The (11-20) surface of Pd2AgCuIn [R3m] (4.3 Å film) was studied in GGA-PBEsol, where its work function φ equals 4.49 eV.
The (110) surface of Heusler MnCu2In (8.6 Å thick film) was studied in r²SCAN+rVV10, where its work function φ equals 4.47 eV.
Within GGA-PBEsol, a slab model of the (110) surface of Mg1 Pt2 Y1 (thickness of about 7 Å, with substitution of the outermost Mg by Cd) is found to have a work function φ of 3.98 eV.
Within MS1, the (110) surface of Ca1 Mg1 Y1 Zn1 [F-43m] (10.4 Å thick film) is found to have a work function φ of 3.42 eV.
The (100) surface of ZnVO3 [Pnma] (10.2 Å film) was studied in r²SCAN, where its work function φ equals 4.73 eV.
The (110) surface of Mg1 Pt8 [I4/mmm] (17.6 Å thick film) was studied in GGA-PBEsol, where its work function φ equals 5.60 eV.
The (100) surface of Co3 Mo1 [Pmmn] (8.0 Å thick film) was studied in optB88-vdW, where its work function φ equals 4.92 eV.
The (110) surface of Ag1 Al1 Cu1 Ti1 [P4mm] (4.0 Å thick film) was studied in GGA-PBEsol, where its work function φ equals 4.33 eV.
Within r²SCAN+SOC, the (111) surface of Rb2NbCl6 [Fm-3m] (17.2 Å film) is found to have a work function φ of 3.97 eV.
The (10-10) surface of Pt1 Sr1 Zn1 [P-62m] (18.8 Å thick film) was studied in LDA, where its work function φ equals 2.64 eV.
Within SG4, the (10-10) surface of ruthenium monoboride [P63/mmc] (9.8 Å thick film) is found to have a work function φ of 5.04 eV.
The (010) surface of Ni1 Pd2 Te6 [C2/m] (4.0 Å thick film) was studied in r²SCAN, where its work function φ equals 4.96 eV.
Within r²SCAN+SOC, the (110) surface of Cu5 La4 Y1 [P4/mmm] (5.0 Å thick film) is found to have a work function φ of 2.74 eV.
The (100) surface of Co2 Ni1 Pt1 [I4/mmm] (3.6 Å thick film) was studied in GGA-PBEsol, where its work function φ equals 5.08 eV.
The (10-11) surface of Nb2Co3Zn2 [R-3m] (10.7 Å film) was studied in GGA-PBEsol, where its work function φ equals 3.58 eV.
The (010) surface of Hf1 O8 Ti1 V2 [Cmmm] (9.9 Å thick film) was studied in r²SCAN+rVV10, where its work function φ equals 5.30 eV.
The (100) surface of Ag5 Au4 In1 [C2/m] (21.7 Å thick film) was studied in WC (remark: doubtful: the k-mesh, or the interpolation on it, may be too coarse), where its work function φ equals 4.43 eV.
The (001) surface of Sc1 W1 [P4/nmm] (22.5 Å thick film) was studied in r²SCAN, where its work function φ equals 3.00 eV.
Within r²SCAN+SOC, the (10-10) surface of Ga1 In2 La3 [P-3m1] (4.7 Å thick film) is found to have a work function φ of 2.99 eV.
The (11-20) surface of Bi2SbTe [R-3m] (11.5 Å film) was studied in r²SCAN (remark: doubtful), where its work function φ equals 4.29 eV.
A (100) film of SrPdZnSn2 (about 9 Å thick (on the ordered crystal's own axes), with Ni for the outermost Pd) was studied in HSE, where its work function φ equals 3.81 eV.
Within HSE, the (010) surface of manganese tetraboride [Pnnm] (13.3 Å thick film) (remark: doubtful) is found to have a work function φ of 5.79 eV.
Within HISS+SOC, the (11-20) surface of Ba1 Rh2 Zn1 [R3m] (10.9 Å thick film) is found to have a work function φ of 3.01 eV.
The (100) surface of Au2 Bi1 Pd2 [P4/mbm] (14.5 Å thick film) was studied in LDA, where its work function φ equals 5.15 eV.
The (101) surface of Mg1 N2 Ta1 [I41/amd] (3.8 Å thick film) was studied in MS-B86bl, where its work function φ equals 2.93 eV.
The (311) surface of L12 PdCu3 [Pm-3m] (5.5 Å film) was studied in HISS (remark: doubtful), where its work function φ equals 4.35 eV.
Within HSE, the (0001) surface of Al4 Co1 Ir2 [R-3m] (19.9 Å thick film) is found to have a work function φ of 4.50 eV.
A (110) film of Mg2AuAg (about 9 Å thick, with Cu for the outermost Ag) was studied in HSEsol (remark: doubtful), where its work function φ equals 3.95 eV.
Within vdW-DF2, the (10-10) surface of Ba1 Ca6 [R-3] (9.5 Å thick film) is found to have a work function φ of 1.50 eV.
Within r²SCAN, the (11-20) surface of Cu1 Fe1 Sb1 [R3m] (6.1 Å thick film) (remark: doubtful: the cells may differ in a second way, such as a distortion that only some of them made, so their differences needn't come from the stated change) is found to have a work function φ of 4.69 eV.
Within r²SCAN, the (110) surface of TiRuCoAl [F-43m] (6.3 Å film) is found to have a work function φ of 4.51 eV.
Within HSE, the (110) surface of YRhPdZn [F-43m] (9.1 Å film) is found to have a work function φ of 3.43 eV.